Calculated properties

r2SCAN+rVV10 with HSE06 band edges run on P21 HfZrO4(001) [ferroelectric hafnia (100)] on Pm-3m Ca3SnO(100) finished: valence offset (film less substrate) = -5.18 eV, conduction offset (film less substrate) = 0.30 eV
r2SCAN+rVV10 with HSE06 band edges run on P-4m2 InGaAs2(001) [zincblende (100)] on Fm-3m MgS(100) finished: valence offset (film less substrate) = 2.06 eV, conduction offset (film less substrate) = -1.21 eV
r2SCAN+rVV10 with HSE06 band edges run on tetragonal Sr₃Ti₂O₇ (001)/cubic MgO (100) interface finished: valence offset (film less substrate) = 0.86 eV, conduction offset (film less substrate) = -2.38 eV
r2SCAN+rVV10 with HSE06 band edges run on cubic GaSb (110)/tetragonal InGaAs₂ (100) [zincblende (110)] interface, coincidence cell 3 (remark: this method missed its lab check) finished: valence offset (film less substrate) = 0.56 eV, conduction offset (film less substrate) = 0.61 eV
r2SCAN+rVV10 with HSE06 band edges run on P42/mnm GeO2(110) on Pnma YF3(010) finished: valence offset (film less substrate) = 2.74 eV, conduction offset (film less substrate) = -3.82 eV
r2SCAN+rVV10 run on I-42d CdSiAs2(101) on I-42d CdGeAs2(101), fit 2 (remark: not checked against measurements) finished: valence offset (film less substrate) = -0.25 eV, conduction offset (film less substrate) = 0.75 eV
r2SCAN+rVV10 with HSE06 band edges run on cubic MgO (100)/orthorhombic BaZnOS (010) interface finished: valence offset (film less substrate) = -0.29 eV, conduction offset (film less substrate) = 3.02 eV
r2SCAN+rVV10 with HSE06 band edges run on orthorhombic Gd₃NbO₇ (010)/orthorhombic AlGaN₂ (100) [wurtzite (11-20)] interface (remark: 4f levels left out) finished: valence offset (film less substrate) = 0.12 eV, conduction offset (film less substrate) = -0.01 eV
r2SCAN+rVV10 with HSE06 band edges run on tetragonal Zn₃P₂ (100)/tetragonal CuGaSe₂ (110) interface finished: valence offset (film less substrate) = 0.33 eV, conduction offset (film less substrate) = 0.14 eV
r2SCAN+rVV10 run on tetragonal AgInS₂ (101)/tetragonal MgGeAs₂ (101) interface, coincidence cell 2 (remark: this method missed its lab check) finished: valence offset (film less substrate) = -0.24 eV, conduction offset (film less substrate) = -0.67 eV
r2SCAN+rVV10 with dielectric-dependent hybrid r2SCAN band edges run on cubic CuI (100)/tetragonal CdSnAs₂ (100) interface, coincidence cell 2 (remark: not checked against measurements) finished: valence offset (film less substrate) = -0.79 eV, conduction offset (film less substrate) = 1.96 eV
r2SCAN+rVV10 with HSE06 band edges run on P4/nmm PrOI(001) on P-3m1 BaMg2Bi2(0001) (remark: 4f levels left out) finished: valence offset (film less substrate) = -3.67 eV, conduction offset (film less substrate) = 0.08 eV
r2SCAN+rVV10 with HSE06 band edges run on C2/m Ga2O3(100) on Fm-3m SrS(100) finished: valence offset (film less substrate) = -2.05 eV, conduction offset (film less substrate) = -1.30 eV
r2SCAN+rVV10 with HSE06 band edges run on rhombohedral ZnSnF₆ (011̄2)/hexagonal MoS₂ (0001) interface finished: valence offset (film less substrate) = -6.13 eV, conduction offset (film less substrate) = -1.25 eV
r2SCAN+rVV10 with HSE06 band edges run on GaSe (0001) [P6̄m2]/cubic ScN (100) interface finished: valence offset (film less substrate) = -1.25 eV, conduction offset (film less substrate) = -0.39 eV
HSE06 run on F-43m GaSb(100) on I-42d CdSnAs2(100), fit 3 (remark: not checked against measurements) finished: valence offset (film less substrate) = 0.49 eV, conduction offset (film less substrate) = 0.96 eV